Within r²SCAN, an O atom (bonded to 3 In and 1 Zn; 3.34 Å from the defect) at an O vacancy (charge +2; the missing O was bonded to 1 In, 1 Ga and 1 Zn; nearest metals Zn at 2.3 Å, In at 3.3 Å, Ga at 3.3 Å and In at 3.6 Å) in amorphous InGaZnO4 of low density (4.75 g/cm³) (remark: such values missed their lab check; a learned potential made the glass) is found to have a quadrupole coupling C_Q of ¹⁷O of 2.79 MHz and a field-gradient asymmetry η of 0.78.